Relaxed structures from a DFT study of the reaction In-O + NH3 → In-NH2 + H-O of one molecule with one In-O bond in amorphous In2O3

They can include metastable forms, forms that only their symmetry keeps from distorting, and reference structures, such as a clean host or a free molecule. Many lattices were held, and may come from another functional. Learned potentials proposed many of the starting structures, and made any amorphous part.

A cell of the film with the gas or its products, at a minimum along the reaction's path (3 H, 42 In, 1 N and 63 O atoms), relaxed in r2SCAN+rVV10:
109
Lattice="11.1558 -0.2414 0.0175 -0.2444 11.0347 -0.1918 0.016 -0.192 11.0832" pbc="T T T"
O 7.796 5.427 0.106
O 10.52 3.705 0.235
O 2.613 10.53 0.202
In 4.489 0.948 0.256
O 0.348 0.956 0.321
O 5.205 8.055 0.532
In 6.643 9.63 0.525
H 8.368 2.013 0.557
O 2.568 7.59 0.628
H 9.972 1.479 0.726
In 9.889 10.088 0.681
O 2.781 2.242 0.753
In 6.438 3.963 1.003
O 1.974 4.801 1.119
In 8.898 6.969 1.087
N 9.106 1.739 1.224
In 0.751 6.623 1.266
O 10.564 8.246 1.605
O 5.337 2.259 1.728
O 5.026 10.52 1.739
In 1.771 0.656 1.936
H 8.722 1.029 1.854
O 8.155 10.005 1.903
O 4.889 5.114 1.97
In 9.615 3.643 2.13
In 3.724 8.749 2.125
In 3.46 3.518 2.282
O 10.142 5.641 2.354
O 7.374 7.407 2.408
O 7.633 4.299 2.736
O 11.081 -0.239 2.847
O 2.359 10.102 3.026
In 6.104 0.846 3.265
O 1.348 7.198 3.259
In 0.403 9.11 3.35
In 6.065 6.182 3.444
O 8.036 1.558 3.523
O 2.485 1.874 3.523
O 10.769 2.985 3.715
O 4.383 7.58 3.725
In 7.997 8.919 3.753
O 3.057 4.406 4.104
In 9.997 1.051 4.189
In 10.423 6.019 4.352
O 6.316 10.296 4.43
O 9.863 7.994 4.526
In 7.514 3.354 4.624
In 2.688 6.439 4.699
O 5.756 2.136 4.887
In 1.32 3.289 4.955
O 8.962 10.377 4.969
In 2.504 0.362 5.102
O 6.905 7.586 5.132
O 6.057 4.976 5.214
O 1.044 9.457 5.312
O 8.887 5.01 5.446
O 0.812 5.571 5.414
O 0.517 1.167 5.499
In 5.198 8.871 5.474
In 4.443 3.589 5.553
O 8.78 2.146 5.927
O 3.744 10.467 6.116
In 7.634 0.331 6.247
O 2.951 2.233 6.247
O 3.692 7.672 6.3
In 10.215 9.325 6.299
O 3.023 5.169 6.537
In 7.696 6.277 6.629
O 0.497 3.437 6.923
In 9.573 3.716 7.034
In 2.183 9.02 7
O 6.296 9.694 7.217
In 4.523 6.126 7.543
O 9.138 7.852 7.5
In 0.051 1.407 7.57
O 4.854 3.941 7.626
In 1.221 5.381 7.6
O 0.503 10.426 7.621
O 9.188 -0.25 7.779
O 6.759 1.317 7.931
O 1.257 7.447 8.023
O 6.386 6.916 8.099
In 5.036 -0.052 8.232
O 7.855 4.456 8.159
In 3.095 2.829 8.264
O 10.371 5.302 8.255
In 7.792 9.08 8.605
O 3.009 9.86 8.698
O 9.869 2.396 8.795
In 6.247 3.197 8.877
In 10.599 7.327 9.048
O 1.54 1.675 9.1
In 8.396 1.071 9.32
O 4.502 1.691 9.375
O 2.189 4.394 9.387
O 4.063 6.791 9.43
In 1.186 10.69 9.657
In 9.314 4.388 9.906
O 10.795 9.1 10.046
O 5.329 10.232 10.044
In 6.277 6.463 10.214
In 3.688 8.673 10.263
O 8.163 10.442 10.3
O 5.29 4.549 10.381
O 7.811 7.889 10.418
O 7.417 2.579 10.502
In 1.163 2.955 10.791
O 10.451 6.171 10.772
In 3.421 5.458 10.934

A cell of the film with the gas or its products, at a minimum along the reaction's path (3 H, 42 In, 1 N and 63 O atoms), relaxed in r2SCAN+rVV10:
109
Lattice="11.1558 -0.2414 0.0175 -0.2444 11.0347 -0.1918 0.016 -0.192 11.0832" pbc="T T T"
O 10.602 3.755 0.135
O 7.816 5.448 0.101
In 4.525 0.959 0.236
O 2.671 10.502 0.215
O 0.551 1.012 0.321
H 9.719 1.844 0.265
O 5.196 8.044 0.546
In 6.628 9.623 0.528
O 2.552 7.582 0.59
O 2.881 2.272 0.744
In 9.851 10.39 0.741
H 8.316 1.553 1.05
In 6.503 3.942 1.002
O 2.011 4.801 1.121
In 8.92 7.022 1.065
N 9.33 1.539 1.159
In 0.744 6.619 1.244
O 10.529 8.32 1.588
O 5.377 2.241 1.736
O 5.013 10.502 1.743
In 1.863 0.653 1.944
O 8.105 9.976 1.949
In 9.733 3.51 2.014
O 4.994 5.076 2.033
In 3.689 8.748 2.091
In 3.504 3.553 2.273
O 10.152 5.584 2.29
O 7.415 7.349 2.453
O 7.784 4.066 2.677
H 8.203 0.387 2.758
O 0.005 0.029 2.867
O 2.374 10.093 3.045
O 1.333 7.197 3.233
In 5.92 0.844 3.322
O 8.028 1.196 3.345
In 0.383 9.106 3.329
O 2.574 1.869 3.528
In 5.998 6.263 3.468
O 10.803 3.003 3.726
O 4.34 7.615 3.728
In 7.997 8.884 3.787
O 3.055 4.432 4.098
In 10.062 1.066 4.175
In 10.412 5.984 4.28
O 9.858 7.965 4.538
O 6.287 10.313 4.454
In 7.511 3.464 4.607
In 2.653 6.461 4.705
O 5.835 2.189 4.883
O 8.978 10.386 4.95
In 1.346 3.311 4.97
In 2.487 0.353 5.101
O 6.039 5.002 5.182
O 6.881 7.603 5.167
O 1.039 9.448 5.3
O 8.876 5.04 5.434
O 0.789 5.597 5.411
O 0.536 1.179 5.524
In 4.448 3.614 5.536
In 5.176 8.896 5.493
O 8.752 2.173 5.753
O 3.735 10.49 6.119
In 7.65 0.339 6.241
O 2.975 2.254 6.219
O 3.675 7.685 6.301
In 10.215 9.327 6.288
O 2.999 5.184 6.546
In 7.747 6.318 6.67
O 0.484 3.448 6.918
In 9.564 3.708 6.996
In 2.166 9.03 7.005
O 6.294 9.713 7.222
In 4.532 6.14 7.52
O 9.131 7.896 7.52
In 0.042 1.394 7.59
O 4.86 3.964 7.607
In 1.184 5.41 7.604
O 0.493 10.397 7.628
O 9.198 -0.197 7.765
O 6.766 1.348 7.901
O 7.846 4.464 8.103
O 6.388 6.925 8.108
O 1.257 7.473 8.073
In 5.038 -0.028 8.223
In 3.099 2.847 8.233
O 10.328 5.355 8.213
In 7.774 9.104 8.622
O 9.834 2.408 8.745
O 3.012 9.874 8.69
In 6.244 3.222 8.873
O 1.57 1.661 9.05
In 10.599 7.424 9.084
In 8.366 1.101 9.35
O 4.513 1.712 9.353
O 2.178 4.392 9.362
O 4.07 6.8 9.408
In 1.205 10.673 9.67
In 9.317 4.426 9.873
O 5.323 10.231 10.032
O 10.702 9.223 10.088
In 6.271 6.458 10.229
In 3.702 8.674 10.243
O 8.082 10.447 10.279
O 5.278 4.556 10.407
O 7.786 7.895 10.431
O 7.433 2.626 10.479
O 10.465 6.209 10.746
In 1.222 2.901 10.787
In 3.383 5.456 10.864

A cell of the film after the reaction (3 H, 42 In, 1 N and 63 O atoms), relaxed in r2SCAN+rVV10:
109
Lattice="11.1558 -0.2414 0.0175 -0.2444 11.0347 -0.1918 0.016 -0.192 11.0832" pbc="T T T"
O 7.854 5.257 0.133
In 4.701 1.066 0.217
O 10.772 3.929 0.242
O 2.764 10.593 0.185
O 0.45 0.974 0.359
O 5.231 8.005 0.546
O 2.554 7.619 0.619
In 6.678 9.563 0.561
H 10.026 1.533 0.688
N 9.083 1.952 0.734
O 2.894 2.272 0.723
In 9.973 10.102 0.708
In 6.423 3.873 1.079
In 8.89 6.934 1.085
O 2.071 4.838 1.155
H 8.492 1.362 1.316
In 0.748 6.58 1.256
O 10.543 8.224 1.633
O 5.107 10.492 1.753
In 1.883 0.645 1.917
O 8.209 9.974 1.942
O 5.226 2.266 2.009
In 9.646 3.592 1.993
O 4.951 5.111 2.007
In 3.739 8.762 2.094
In 3.456 3.547 2.306
O 10.117 5.61 2.34
O 7.397 7.391 2.436
H 8.235 0.29 2.735
O 7.705 4.131 2.75
O 11.139 -0.253 2.852
O 2.384 10.088 3.023
O 8.081 1.189 3.215
O 1.311 7.155 3.276
In 0.419 9.085 3.345
In 5.951 0.828 3.394
O 2.445 1.868 3.541
In 6.003 6.244 3.451
O 10.74 2.96 3.654
O 4.353 7.615 3.727
In 8.02 8.889 3.809
O 3.049 4.403 4.128
In 10.052 1.036 4.183
In 10.406 5.987 4.33
O 6.339 10.308 4.482
O 9.871 7.969 4.577
In 7.482 3.478 4.666
In 2.667 6.424 4.713
O 5.883 2.132 5.02
In 1.27 3.283 4.971
O 8.968 10.39 4.989
In 2.451 0.354 5.117
O 6.893 7.59 5.146
O 5.994 4.999 5.182
O 1.056 9.464 5.299
O 0.78 5.492 5.385
In 4.438 3.575 5.546
O 8.852 5.04 5.509
In 5.187 8.887 5.479
O 0.482 1.162 5.561
O 8.738 2.164 5.762
O 3.747 10.477 6.097
O 2.918 2.251 6.197
O 3.7 7.655 6.292
In 10.246 9.361 6.312
In 7.688 0.35 6.362
O 2.981 5.161 6.56
In 7.759 6.38 6.676
O 0.396 3.408 6.956
In 2.198 9.012 6.996
In 9.466 3.668 7.082
O 6.331 9.693 7.217
In 4.518 6.103 7.539
O 9.129 7.93 7.538
O 4.843 3.927 7.612
In 1.158 5.365 7.584
O 0.552 10.405 7.636
In 11.092 1.129 7.673
O 9.264 -0.181 7.833
O 1.233 7.434 7.96
O 6.859 1.287 8.08
O 6.386 6.89 8.1
In 5.064 -0.067 8.229
In 3.021 2.844 8.201
O 10.3 5.371 8.184
O 7.808 4.385 8.291
In 7.804 9.165 8.652
O 3.06 9.82 8.682
O 9.749 2.445 8.873
In 6.162 3.134 8.925
In 10.628 7.408 9.039
O 1.48 1.691 9.082
O 4.359 1.625 9.244
O 2.181 4.41 9.369
O 4.073 6.811 9.412
In 1.301 10.721 9.662
In 8.345 1.202 9.775
In 9.456 4.452 9.909
O 5.416 10.197 10.031
O 10.932 9.122 10.102
In 6.325 6.386 10.2
In 3.763 8.694 10.269
O 5.285 4.559 10.408
O 7.83 7.812 10.441
O 8.235 10.34 10.357
O 6.615 2.114 10.734
O 10.448 6.251 10.745
In 1.259 2.93 10.81
In 3.424 5.496 10.902

A cell of the film after the gas was taken out (42 In and 63 O atoms), relaxed in r2SCAN+rVV10:
105
Lattice="11.1558 -0.2414 0.0175 -0.2444 11.0347 -0.1918 0.016 -0.192 11.0832" pbc="T T T"
O 7.755 5.478 0.081
O 2.621 10.489 0.223
In 4.497 0.918 0.269
O 10.256 3.371 0.286
O 0.345 0.957 0.355
O 5.175 8.046 0.533
O 2.548 7.553 0.638
In 6.641 9.593 0.563
In 9.837 10.195 0.744
O 2.787 2.218 0.758
In 6.416 3.98 0.973
O 1.886 4.744 1.109
In 8.887 6.938 1.106
In 0.737 6.602 1.292
O 10.486 8.262 1.624
O 5.382 2.257 1.696
O 5.056 10.543 1.749
In 1.783 0.644 1.948
O 4.817 5.13 1.912
O 8.071 10.154 1.989
In 3.723 8.776 2.104
In 9.495 3.552 2.171
In 3.459 3.489 2.286
O 10.112 5.574 2.344
O 7.339 7.498 2.369
O 7.547 4.478 2.723
O 11.098 -0.252 2.868
O 8.331 1.892 3.05
O 2.348 10.083 3.034
In 6.411 0.869 3.105
O 1.309 7.171 3.278
In 6.043 6.216 3.395
In 0.393 9.101 3.356
O 2.507 1.861 3.534
O 10.852 2.993 3.653
O 4.376 7.611 3.712
In 8.016 8.946 3.767
O 3.088 4.397 4.115
In 10.032 1.081 4.153
In 10.447 6.011 4.326
O 6.383 10.395 4.434
O 9.857 7.99 4.543
In 7.517 3.475 4.577
O 5.88 2.165 4.724
In 2.696 6.428 4.716
In 1.348 3.289 4.958
O 8.996 10.425 4.977
In 2.523 0.346 5.105
O 6.908 7.619 5.115
O 6.009 5.023 5.2
O 1.054 9.442 5.322
O 8.888 5.033 5.439
O 0.814 5.577 5.428
In 5.212 8.914 5.45
O 0.537 1.163 5.499
In 4.488 3.527 5.532
O 8.735 2.155 5.784
O 3.767 10.456 6.126
In 7.674 0.334 6.329
O 2.985 2.211 6.258
O 3.709 7.665 6.288
In 10.225 9.32 6.312
O 3.001 5.141 6.565
In 7.707 6.318 6.632
O 0.479 3.43 6.898
In 9.55 3.697 7.01
In 2.188 8.993 7.013
O 6.323 9.695 7.219
In 4.527 6.091 7.522
O 9.136 7.862 7.525
In 0.081 1.397 7.573
O 4.864 3.889 7.603
In 1.198 5.367 7.622
O 0.508 10.406 7.637
O 9.209 -0.236 7.841
O 6.819 1.3 8.018
O 7.84 4.441 8.114
O 6.365 6.9 8.085
O 1.237 7.439 8.055
In 5.057 -0.071 8.259
In 3.092 2.82 8.293
O 10.343 5.277 8.283
In 7.829 9.135 8.646
O 9.878 2.402 8.742
O 3.001 9.853 8.708
In 6.258 3.18 8.885
O 1.53 1.655 9.129
In 10.583 7.299 9.1
O 4.512 1.672 9.387
O 2.133 4.353 9.417
O 4.04 6.751 9.425
In 8.466 1.121 9.478
In 1.157 10.656 9.687
In 9.257 4.331 9.928
O 5.341 10.196 10.045
O 10.738 9.09 10.095
In 6.243 6.476 10.191
In 3.672 8.636 10.249
O 5.272 4.532 10.35
O 7.785 7.916 10.411
O 8.18 10.48 10.403
O 7.505 2.672 10.524
O 10.459 6.068 10.803
In 1.066 2.892 10.856
In 3.39 5.413 10.948

A cell of the film with the gas or its products, at a minimum along the reaction's path (3 H, 42 In, 1 N and 63 O atoms), relaxed in r2SCAN+rVV10:
109
Lattice="11.0114 0.0667 -0.1634 0.0667 11.1429 -0.1316 -0.1634 -0.1316 11.095" pbc="T T T"
O 6.392 5.643 -0.003
O 8.722 7.792 0.13
In 4.356 9.784 0.074
O 0.279 7.828 0.169
In 6.151 3.612 0.255
O 3.478 0.661 0.477
O 4.053 4.068 0.497
In 9.964 3.346 0.618
O 0.795 10.491 0.641
In 7.511 0.836 0.681
O 3.033 8.269 0.796
In 4.529 6.174 1.077
O 0.977 2.303 1.179
In 10.117 6.485 1.168
In 7.168 8.517 1.3
In 2.13 4.091 1.406
H 10.547 0.446 1.58
O 6.154 2.039 1.726
O 8.094 10.391 1.656
In 1.305 8.869 1.911
O 0.138 4.623 2.013
O 5.141 10.171 2.027
O 5.639 7.423 2.276
In 4.357 1.04 2.367
O 8.933 2.933 2.411
N 10.443 0.77 2.548
O 3.158 5.604 2.584
H 9.707 1.499 2.665
O 3.047 2.75 2.848
O 6.149 4.532 2.937
O 8.939 5.953 2.897
O 0.406 7.178 2.879
H 10.496 11.023 2.957
In 1.3 1.624 3.201
O 7.958 8.277 3.27
O 10.64 9.575 3.455
In 7.175 2.724 3.594
In 4.687 8.867 3.627
In 10.06 4.36 3.655
In 6.947 6.331 3.684
O 2.579 8.565 3.677
In 8.542 10.24 3.656
O 2.579 0.136 3.853
In 4.405 3.944 3.931
In 2.015 6.494 4.118
In 9.829 7.565 4.242
O 5.197 1.969 4.276
O 8.002 0.986 4.603
O 0.263 2.753 4.609
In 1.31 9.801 4.948
O 5.457 7.303 4.96
O 5.364 10.297 4.989
O 8.619 3.651 5.091
O 3.031 4.82 5.167
O 0.282 5.585 5.19
In 3.901 0.682 5.545
O 8.195 6.684 5.457
O 8.302 9.549 5.663
In 9.654 1.898 5.765
O 5.925 4.537 5.799
O 10.946 8.431 5.901
O -0.044 0.132 6.037
In 1.435 3.755 6.098
O 2.544 7.276 6.129
In 6.839 0.057 6.301
O 2.629 2.088 6.353
In 4.322 6.021 6.366
In 6.812 8.057 6.467
O 2.607 10.426 6.504
In 8.154 4.997 6.677
In 9.923 9.97 7.025
In 0.7 6.67 7.11
O 5.271 1.196 7.229
O 8.639 0.68 7.319
O -0.062 2.703 7.375
In 5.743 3.225 7.497
In 1.323 0.944 7.575
O 6.462 9.744 7.607
O 4.854 7.619 7.657
In 3.128 8.785 7.69
O 9.979 5.72 7.804
O 7.797 3.357 7.924
O 1.685 4.846 7.903
O 4.593 4.864 8.111
O 7.279 6.515 8.077
O 1.382 7.961 8.636
O 9.173 8.722 8.647
O 0.304 10.838 8.807
In 8.716 1.777 9.047
In 0.004 4.116 9.074
O 2.403 1.914 9.22
O 3.496 10.11 9.23
In 4.357 0.843 9.326
In 5.575 6.511 9.325
In 8.891 6.679 9.386
In 7.24 9.655 9.441
O 5.14 2.748 9.529
In 3.228 4.071 9.499
O 10.508 2.386 9.889
In 10.431 9.585 10.123
O 8.754 11.02 10.11
O 3.704 6.25 10.168
In 1.823 6.966 10.375
O 5.887 -0.059 10.479
O 9.615 5.062 10.532
O 5.913 8.372 10.53
O 1.441 4.8 10.565
In 1.353 0.853 10.75
O 7.874 2.53 10.853

A cell of the film after the reaction (3 H, 42 In, 1 N and 63 O atoms), relaxed in r2SCAN+rVV10:
109
Lattice="11.0114 0.0667 -0.1634 0.0667 11.1429 -0.1316 -0.1634 -0.1316 11.095" pbc="T T T"
O 6.377 5.667 0.023
O 8.801 7.849 0.09
In 4.387 9.799 0.074
O 0.343 7.821 0.189
In 6.121 3.634 0.271
O 3.443 0.68 0.454
O 4.026 4.075 0.527
In 9.902 3.358 0.606
In 7.439 0.863 0.655
O 0.778 10.489 0.691
O 3.106 8.208 0.771
In 4.499 6.216 1.078
O 0.832 2.229 1.223
In 10.147 6.497 1.165
In 7.224 8.448 1.274
In 2.07 4.024 1.38
O 7.906 10.386 1.604
O 6.103 2.063 1.735
H 10.185 0.334 1.794
In 1.411 8.843 1.895
O 0.122 4.626 1.992
O 5.041 10.211 2.04
O 5.688 7.434 2.284
In 4.281 1.062 2.362
O 8.856 3.027 2.399
O 3.126 5.573 2.569
H 9.578 1.595 2.703
N 10.093 0.685 2.757
O 2.899 2.697 2.84
O 6.102 4.568 2.949
O 8.927 5.965 2.88
O 0.391 7.184 2.918
In 1.125 1.478 3.184
O 8.118 8.363 3.224
H 10.823 10.593 3.158
O 0.027 9.561 3.482
In 8.581 10.415 3.55
In 7.122 2.783 3.627
In 10.058 4.366 3.645
In 4.75 8.893 3.636
In 6.967 6.334 3.692
O 2.676 8.506 3.664
In 4.287 3.963 3.782
O 2.544 0.135 3.886
In 2.021 6.484 4.122
In 9.821 7.567 4.246
O 5.117 2.045 4.254
O 0.249 2.737 4.59
O 7.894 1.065 4.657
O 5.515 7.334 4.96
In 1.488 9.739 5.018
O 5.361 10.343 4.992
O 8.647 3.671 5.093
O 3.069 4.826 5.175
O 0.312 5.556 5.19
In 3.913 0.74 5.546
O 8.228 6.702 5.453
O 8.372 9.605 5.564
In 9.66 1.884 5.74
O 6.041 4.594 5.856
O 0.002 0.101 6.018
O -0.032 8.365 5.998
In 1.442 3.742 6.074
O 2.571 7.298 6.124
In 6.856 0.064 6.296
In 4.38 6.02 6.344
O 2.64 2.102 6.404
In 6.876 8.063 6.46
O 2.681 10.446 6.568
In 8.149 4.991 6.675
In 9.948 9.972 6.998
In 0.721 6.662 7.088
O 5.286 1.206 7.239
O 8.673 0.671 7.312
O -0.06 2.693 7.356
In 5.764 3.23 7.51
In 1.315 0.945 7.585
O 4.894 7.616 7.648
O 6.534 9.734 7.586
In 3.169 8.765 7.72
O 9.995 5.724 7.78
O 7.815 3.353 7.944
O 1.687 4.84 7.889
O 4.596 4.861 8.095
O 7.304 6.528 8.083
O 1.388 7.951 8.616
O 9.213 8.736 8.626
O 0.309 10.84 8.833
In 8.716 1.763 9.042
In 0 4.106 9.046
O 2.367 1.92 9.242
In 4.312 0.858 9.328
In 5.59 6.499 9.318
O 3.502 10.092 9.25
In 8.931 6.693 9.359
In 7.252 9.655 9.445
O 5.112 2.762 9.541
In 3.228 4.064 9.488
O 10.49 2.405 9.885
O 3.708 6.217 10.139
O 8.743 11.025 10.123
In 10.425 9.582 10.156
In 1.832 6.934 10.34
O 5.858 -0.061 10.435
O 9.614 5.084 10.524
O 5.936 8.362 10.522
O 1.431 4.769 10.552
In 1.295 0.841 10.761
O 7.834 2.538 10.835

A cell of the film after the gas was taken out (42 In and 63 O atoms), relaxed in r2SCAN+rVV10:
105
Lattice="11.0114 0.0667 -0.1634 0.0667 11.1429 -0.1316 -0.1634 -0.1316 11.095" pbc="T T T"
O 6.351 5.62 0
O 8.702 7.824 0.14
In 4.365 9.79 0.078
O 0.284 7.874 0.249
In 6.103 3.59 0.257
O 3.434 0.645 0.506
O 4.011 4.052 0.532
In 9.913 3.371 0.622
O 0.76 10.57 0.629
In 7.558 0.872 0.702
O 3.022 8.317 0.823
In 4.521 6.166 1.102
In 10.071 6.565 1.235
O 0.802 2.209 1.315
In 7.185 8.636 1.343
In 2.086 4.016 1.462
O 8.256 10.443 1.631
O 6.134 2.02 1.722
In 1.311 9.021 1.919
O 0.135 4.705 2.025
O 5.232 10.154 2.01
O 5.697 7.431 2.271
In 4.324 1.025 2.39
O 8.998 2.746 2.4
O 3.077 5.634 2.552
O 2.94 2.686 2.891
O 6.107 4.49 2.937
O 8.893 5.847 2.918
O 0.235 7.463 3.009
In 1.126 1.285 3.155
O 8.185 8.334 3.216
O 0.093 10.428 3.331
In 7.197 2.673 3.562
In 10.06 4.229 3.612
In 6.916 6.295 3.648
In 4.687 8.876 3.614
In 8.961 10.31 3.565
O 2.585 8.56 3.672
O 2.727 0.126 3.831
In 4.358 3.88 3.918
In 1.948 6.521 4.086
O 5.219 1.948 4.281
In 9.734 7.398 4.374
O 8.062 0.94 4.548
O 0.258 2.589 4.546
O 5.444 7.285 4.93
In 1.369 9.813 4.963
O 5.352 10.25 5.024
O 8.617 3.624 5.086
O 2.998 4.816 5.133
O 0.245 5.542 5.148
O 8.098 6.637 5.467
In 3.936 0.681 5.58
O 8.424 9.54 5.575
In 9.661 1.856 5.753
O 5.899 4.521 5.813
In 1.433 3.695 6.049
O -0.039 8.373 5.956
O -0.017 0.099 6.104
O 2.53 7.264 6.112
In 6.899 0.018 6.194
In 4.301 5.998 6.349
O 2.667 2.082 6.417
In 6.775 8.043 6.451
O 2.632 10.423 6.528
In 8.116 4.955 6.689
In 0.714 6.645 7.1
In 9.929 9.956 7.053
O 5.326 1.16 7.231
O 8.636 0.684 7.299
O -0.064 2.706 7.348
In 5.703 3.204 7.499
In 1.322 0.933 7.61
O 4.852 7.612 7.639
O 6.553 9.739 7.553
In 3.119 8.764 7.703
O 9.962 5.732 7.784
O 7.758 3.353 7.949
O 1.669 4.819 7.87
O 4.567 4.87 8.12
O 7.264 6.508 8.088
O 1.386 7.911 8.64
O 9.185 8.718 8.671
O 0.285 10.817 8.819
In 8.704 1.782 9.033
In -0.005 4.131 9.062
O 3.532 10.093 9.224
In 4.345 0.836 9.336
O 2.374 1.906 9.259
In 5.555 6.513 9.334
In 8.873 6.687 9.399
In 7.207 9.674 9.431
O 5.085 2.75 9.528
In 3.205 4.081 9.516
O 10.5 2.413 9.897
O 8.714 11.051 10.065
O 3.68 6.267 10.197
In 10.365 9.625 10.187
In 1.794 6.972 10.435
O 5.886 -0.038 10.507
O 5.922 8.379 10.54
O 1.427 4.764 10.584
O 9.623 5.105 10.558
In 1.293 0.89 10.773
O 7.845 2.564 10.835

A cell of the film with the gas or its products, at a minimum along the reaction's path (3 H, 42 In, 1 N and 63 O atoms), relaxed in r2SCAN+rVV10:
109
Lattice="11.1558 -0.2414 0.0175 -0.2444 11.0347 -0.1918 0.016 -0.192 11.0832" pbc="T T T"
O 10.368 3.567 0.146
O 7.672 5.627 0.126
O 2.459 10.481 0.325
In 4.325 0.907 0.382
O 0.292 1.081 0.402
H 7.335 1.325 0.367
O 2.373 7.51 0.377
In 6.461 9.758 0.604
O 5.085 8.065 0.652
In 9.676 10.518 0.799
O 2.672 2.191 1.006
In 6.497 4.038 1.01
O 2.004 4.752 0.995
In 8.743 7.286 0.996
N 7.092 0.819 1.219
In 0.738 6.437 1.361
H 6.401 1.443 1.649
H 7.967 0.941 1.826
O 5.187 2.414 1.766
O 8.184 9.257 1.782
O 4.699 10.474 1.839
In 9.8 3.116 2.039
In 1.627 0.708 2.121
O 5.049 5.196 2.052
In 3.534 3.681 2.233
In 3.488 8.68 2.165
O 9.257 1.169 2.326
O 10.462 7.415 2.274
O 7.863 3.754 2.617
O 10.847 10.36 2.62
O 10.813 4.745 2.882
O 7.897 6.786 2.942
O 1.893 7.432 2.999
O 0.493 2.409 3.191
O 2.304 10.274 3.215
In 0.475 8.933 3.533
In 5.207 0.722 3.62
In 5.966 6.283 3.588
O 4.454 7.726 3.815
In 7.963 8.837 3.879
O 3.438 1.806 3.981
O 2.872 4.512 3.991
In 9.84 6.185 4.032
In 10.174 0.869 4.149
O 6.218 10.281 4.348
In 0.872 4.046 4.423
In 7.328 3.51 4.596
In 2.698 6.582 4.746
O 9.812 8.108 4.801
O 8.783 10.457 4.899
O 5.999 1.965 5.12
O 5.692 4.799 5.06
O 0.626 6.058 5.246
In 2.465 0.318 5.291
O 6.865 7.565 5.301
O 8.814 2.211 5.446
O 8.709 5.055 5.443
In 4.107 3.33 5.498
O 1.125 9.288 5.475
O 0.396 0.722 5.63
In 5.185 8.902 5.586
In 7.513 0.463 6.176
O 3.799 10.49 6.21
O 0.367 3.579 6.422
O 3.675 7.664 6.383
In 10.209 9.57 6.358
O 2.934 5.142 6.455
O 2.739 2.039 6.652
In 7.961 6.439 6.839
In 9.484 3.646 6.928
In 2.168 8.972 7.185
O 6.236 9.74 7.277
In 1.084 5.452 7.415
In 4.58 6.008 7.401
In 0.541 1.635 7.482
O 4.833 3.84 7.549
O 9.039 -0.231 7.686
O 9.2 7.975 7.695
O 0.441 10.461 7.815
O 6.828 1.377 7.994
O 7.869 4.392 8.116
O 6.387 6.769 8.081
O 10.277 5.348 8.212
O 1.293 7.399 8.239
In 5.023 -0.01 8.326
O 10.106 2.398 8.544
In 3.211 2.869 8.501
In 7.775 9.242 8.642
O 2.942 9.955 8.794
In 6.26 3.221 8.905
In 8.62 1.196 9.249
In 10.634 7.375 9.209
O 1.657 1.664 9.276
O 2.003 4.407 9.263
O 4.103 6.857 9.297
O 4.609 1.722 9.56
In 1.04 10.654 9.829
In 9.202 4.472 9.924
O 5.206 10.214 10.102
In 6.114 6.537 10.212
In 3.595 8.676 10.292
O 8.303 10.588 10.253
O 5.176 4.536 10.375
O 7.566 8.044 10.385
O 7.655 2.778 10.454
O 10.748 8.995 10.514
In 3.221 5.516 10.633
In 1.099 2.886 10.884
O 10.322 6.145 10.889

A cell of the film with the gas or its products, at a minimum along the reaction's path (3 H, 42 In, 1 N and 63 O atoms), relaxed in r2SCAN+rVV10:
109
Lattice="11.1558 -0.2414 0.0175 -0.2444 11.0347 -0.1918 0.016 -0.192 11.0832" pbc="T T T"
In 4.237 1.177 0.109
O 10.389 3.709 0.143
O 7.677 5.712 0.085
O 0.292 1.116 0.329
O 2.575 10.598 0.329
O 2.405 7.585 0.4
O 5.162 8.13 0.534
In 6.519 9.841 0.553
In 9.662 10.593 0.792
O 2.575 2.268 0.915
In 6.434 4.165 0.933
O 2.01 4.795 0.912
In 8.757 7.324 0.985
H 6.94 1.464 1.097
In 0.72 6.38 1.307
O 5.152 2.534 1.401
N 7.022 0.7 1.765
O 8.229 9.263 1.759
In 9.649 3.216 1.951
O 4.987 5.263 2.014
In 1.658 0.685 2.055
H 7.978 0.827 2.152
In 3.494 3.704 2.196
In 3.405 8.473 2.155
O 4.754 10.098 2.181
O 10.461 7.293 2.279
O 9.459 1.268 2.367
O 7.765 3.8 2.57
O 10.843 10.319 2.552
O 7.878 6.795 2.918
H 5.323 9.796 2.938
O 10.865 4.524 2.977
O 1.819 7.321 2.986
O 2.236 10.245 3.234
In 5.618 1.019 3.282
In 0.476 8.922 3.497
O 0.946 2.095 3.565
In 5.943 6.318 3.561
O 3.783 1.873 3.715
O 4.398 7.705 3.853
In 7.974 8.841 3.862
O 2.92 4.555 4.001
In 9.915 6.104 4.026
In 10.336 0.817 4.195
O 6.264 10.268 4.278
In 7.477 3.547 4.596
In 0.998 3.915 4.576
O 9.796 8.072 4.714
In 2.518 6.734 4.876
O 8.835 10.452 4.944
O 5.836 4.824 5.006
In 2.623 0.546 5.073
O 6.187 1.983 5.108
In 4.304 3.419 5.328
O 0.505 5.883 5.298
O 6.856 7.602 5.288
O 8.978 2.222 5.442
O 8.736 5.079 5.452
O 1.183 8.663 5.454
In 5.2 8.971 5.559
O 0.521 0.404 5.723
In 7.589 0.535 6.155
O 3.747 10.551 6.191
O 2.859 2.237 6.258
In 10.284 9.377 6.29
O 3.754 7.77 6.438
O 2.842 5.285 6.476
O 0.387 3.416 6.577
In 7.908 6.456 6.812
In 9.521 3.704 6.948
In 2.197 9.049 7.175
O 6.345 9.875 7.235
O 4.769 3.947 7.449
In 4.526 6.088 7.414
In 0.083 1.381 7.547
In 1.032 5.498 7.467
O 9.183 8.019 7.647
O 9.242 -0.029 7.753
O 0.406 10.185 7.859
O 6.825 1.463 7.969
O 6.353 6.859 8.045
O 7.825 4.457 8.06
In 5.04 0.069 8.241
In 2.999 2.92 8.165
O 10.226 5.426 8.183
O 1.335 7.426 8.296
In 7.879 9.364 8.621
O 9.978 2.522 8.685
In 6.167 3.326 8.823
O 2.984 10.033 8.804
O 1.535 1.631 9.067
O 1.973 4.396 9.239
In 10.657 7.48 9.185
O 4.451 1.853 9.281
O 4.065 6.946 9.286
In 8.461 1.323 9.362
In 1.069 10.661 9.818
In 9.172 4.54 9.883
In 6.143 6.639 10.144
O 5.221 10.452 10.143
O 5.182 4.659 10.285
O 7.632 8.129 10.31
In 3.652 8.767 10.303
O 8.436 -0.34 10.521
O 7.551 2.891 10.451
O 10.736 9.066 10.535
In 3.226 5.554 10.571
In 1.052 2.91 10.737
O 10.329 6.219 10.835
